LaYTa2O8 in No. 3, 1 + 1 superlattice by HSE06 hybrid DFT -> volume 13.0 Å3/atom
AlB2-type MgB2 by N12-SX -> D(E) averaged from about 0.4 eV below to about 0.4 eV above E_F 0.185 states/eV per atom
Cs2BiSbS4 in P3m1, 3 + 3 superlattice by HSE06 hybrid DFT -> formation energy per atom -0.71 eV per atom
Co2Al2SiGe in P4mm, 1 + 1 superlattice by PET-OMat-S (machine-learned potential) -> volume 13.8 Å3/atom
MoCoRhGa in No. 129, 1 + 1 superlattice by DFT (PBEsol) -> D(E) averaged from about 0.4 eV below to about 0.4 eV above E_F 0.801 states/eV per atom, spin polarization near the Fermi level 15.87 %, maximum local spin moment 0.784 Bohr magnetons
ordered ScFeSi0.75Ge0.25 in No. 6 by PET-OMat-S (machine-learned potential) -> formation energy per atom -0.65 eV per atom
AgCu2I4 in No. 111 by WC (remark: doubtful: it includes the strain energy of another functional's geometry) -> formation energy per atom -0.31 eV per atom
ordered LaZn0.5Cd0.5Si in No. 44, 1 + 1 superlattice by PET-MAD-S 1.6 (machine-learned potential) -> formation energy per atom -0.64 eV per atom
ordered Cs0.5Rb0.5CuS0.5Se0.5 in No. 38, 1 + 1 superlattice by HSE06 hybrid DFT -> formation energy per atom -0.87 eV per atom
Cu2ScAlO4 in No. 166, 1 + 1 superlattice by MACE-MPA-0+D3(BJ) (machine-learned potential) -> formation energy per atom -2.30 eV per atom
Fe4Ni2AlGa in P-4m2, 1 + 1 superlattice by DFT-LDA (remark: doubtful: it includes the strain energy of another functional's geometry) -> formation energy per atom -0.21 eV per atom
LaCuAuGe2 in No. 119 by vdW-DF3-opt2 -> volume 19.4 Å3/atom
Ca2Eu2As2O in No. 35, 2 + 2 superlattice by HSE06 hybrid DFT -> volume 24.7 Å3/atom
MoPd2 in No. 139 by DFT (PBEsol) -> bulk modulus K 233 GPa
ordered Ba0.5Sr0.5Sb2 in No. 2, 2 + 2 superlattice by DFT (PBEsol) -> formation energy per atom -0.72 eV per atom
LaAuCuSn2 in P4/nmm by PET-OMat-S (machine-learned potential) -> formation energy per atom -0.56 eV per atom